DFT results

trigonal Gd$_{2}$SiI$_{2}$ (P$\bar{3}$m1, no. 164) by r2SCAN with the gap of HSE06, with independent particles => k (film, λ = 193 nm) 1.82, index of refraction of the film at 193 nm 2.12